DFT results

DFT-LDA run on InGaSSe, sheet, two layers, parallel, Se over S finished: theoretical smallest direct gap = 0.991 eV
PBE+D3 run on Bi2SeTe2, isolated sheet, two layers, parallel, Te over Bi finished: theoretical smallest direct gap = 0.691 eV
PBE+D3(BJ) run on InGaSe2, sheet, two layers, turned 180°, Se over Se finished: theoretical smallest direct gap = 1.320 eV
rev-vdW-DF2 run on GaS, isolated sheet finished: theoretical smallest direct gap = 2.641 eV
GGA-PBE run on ZrSeTe, isolated sheet, two layers, parallel, Te over Se (remark: doubtful: the smearing may have much effect on the result) finished: theoretical smallest direct gap = 0.503 eV
HSE run on GaSe, isolated sheet, two layers, parallel, Se over Ga finished: theoretical smallest direct gap = 2.544 eV
DFT-LDA run on InSbSeTe2, sheet, two layers, turned 180°, Te over Se (remark: doubtful: the gap is so narrow that the bands may be crossed or inverted) finished: theoretical smallest direct gap = 0.217 eV
HSEsol run on InSe, isolated sheet finished: theoretical smallest direct gap = 2.419 eV
HSE06@PBE run on InTe, isolated sheet finished: theoretical smallest direct gap = 2.356 eV
r2SCAN+D4 run on InAlO3, sheet finished: theoretical smallest direct gap = 1.952 eV
DFT-LDA run on WS2, sheet, two layers, turned 180°, S over S finished: theoretical smallest direct gap = 1.916 eV
HSE run on Sb2Se2Te, isolated sheet, two layers, turned 180°, Se over Sb finished: theoretical smallest direct gap = 0.659 eV
rev-vdW-DF2 run on WTe2, isolated sheet finished: theoretical smallest direct gap = 1.112 eV
HSE06@PBE run on PtSe2, isolated sheet, two layers, parallel, Se over a deeper Se finished: theoretical smallest direct gap = 1.277 eV
HSE06@PBE run on CaCl2, isolated sheet, two layers, parallel, Cl over a deeper Cl finished: theoretical smallest direct gap = 7.296 eV
PBE+D3(BJ) run on Bi2Te3, sheet, two layers, parallel, Te over Te finished: theoretical smallest direct gap = 0.929 eV
DFT-LDA run on BiSbS3, isolated sheet, two layers, parallel, S over S finished: theoretical smallest direct gap = 0.883 eV
r2SCAN+D3(BJ) run on MgI2, sheet, two layers, turned 180°, I over I finished: theoretical smallest direct gap = 4.648 eV
HSE run on InS, isolated sheet, two layers, turned 180°, S over a hollow finished: theoretical smallest direct gap = 2.193 eV
HSE run on MoS2, isolated sheet, two layers, turned 180°, S over S finished: theoretical smallest direct gap = 2.412 eV
DFT-LDA run on CdI2, sheet, two layers, turned 180°, I over a deeper I finished: theoretical smallest direct gap = 2.477 eV
HSE06@PBE run on HgGeSe2, isolated sheet finished: theoretical smallest direct gap = 0.692 eV
HSE run on SbBiSeTe2, isolated sheet, two layers, parallel, Te over Te finished: theoretical smallest direct gap = 1.071 eV
HSEsol run on GaTe, isolated sheet, two layers, parallel, Te over a hollow finished: theoretical smallest direct gap = 1.883 eV
DFT-LDA run on Ga2TeSe, isolated sheet, two layers, parallel, Te over a hollow finished: theoretical smallest direct gap = 0.850 eV
PBE+D3(BJ) run on NiClBr, isolated sheet, two layers, parallel, Cl over Ni (remark: doubtful) finished: theoretical smallest direct gap = 0.746 eV
r2SCAN+D3(BJ) run on CdCl2, isolated sheet finished: theoretical smallest direct gap = 4.676 eV
GLLB-SC run on MoSe2, isolated sheet, two layers, parallel, Se over a hollow finished: theoretical smallest direct gap = 1.954 eV
HSE run on In2SeS, isolated sheet, two layers, turned 180°, Se over In finished: theoretical smallest direct gap = 2.080 eV
DFT-LDA run on Ge2SbBiSe5, isolated sheet finished: theoretical smallest direct gap = 0.759 eV
HSE06@PBE run on WSTe, isolated sheet, two layers, turned 180°, S over Te (remark: doubtful: the smearing may have much effect on the result) finished: theoretical smallest direct gap = 1.123 eV
rev-vdW-DF2 run on InGaS2, isolated sheet, two layers, turned 180°, S over In finished: theoretical smallest direct gap = 1.413 eV